Simulation summary

Within r2SCAN+rVV10, indium sulfide (In4S3) (space group Pnnm) is found to have a formation energy of -0.58 eV/atom.
Within DFT (r2SCAN), L10 NbIr is found to have a formation energy of -0.59 eV/atom.